MgSm2Si2 (No. 127)
functional: PBE
remark: 4f moments left out
total magnetic moment per atom: 0.00 μB per atom

ordered TbOI0.5Cl0.5 (No. 99)
functional: optB86b-vdW
remark: 4f moments left out
total magnetic moment per atom: 0.00 μB per atom

Ga6Ni7Nb6 (No. 156)
functional: PBE
total magnetic moment per atom: 0.00 μB per atom

PbPt2NaSb (No. 129)
functional: r2SCAN
total magnetic moment per atom: 0.00 μB per atom

TlSbF6 (R-3)
functional: r2SCAN+rVV10
total magnetic moment per atom: 0.00 μB per atom

Li4RhO4 (P42/mnm)
functional: r2SCAN
total magnetic moment per atom: 0.33 μB per atom

Zn(OCN)2 (C2/m)
functional: r2SCAN+rVV10
total magnetic moment per atom: 0.00 μB per atom

PdCuTl2Cl6 (No. 11)
functional: r2SCAN+rVV10
remark: the magnetic order is undecided
total magnetic moment per atom: 0.10 μB per atom

Be5Ca4B2N8 (No. 35)
functional: PBE
total magnetic moment per atom: 0.00 μB per atom

Be4Ni3Mn (No. 166)
functional: r2SCAN+rVV10
total magnetic moment per atom: 0.00 μB per atom

RuBaO4 (No. 62)
functional: PBEsol
total magnetic moment per atom: 0.00 μB per atom

CuLaAsH (No. 156)
functional: PBE
total magnetic moment per atom: 0.00 μB per atom

SrEuSiO4 (Cmcm)
functional: r2SCAN
remark: the magnetic order is undecided
total magnetic moment per atom: 1.00 μB per atom

ReBaO3 (No. 201)
functional: r2SCAN
total magnetic moment per atom: 0.00 μB per atom

Ba2FeMoO6 (Cmcm)
functional: r2SCAN
total magnetic moment per atom: 0.00 μB per atom
expt.: Ba2FeMoO6 (double perovskite, Fm-3m): saturation moment per atom 0.3 μB (polycrystal, high-field value, low temperature, SQUID magnetometry)

Co2ReWB2 (No. 31)
functional: r2SCAN
total magnetic moment per atom: 0.00 μB per atom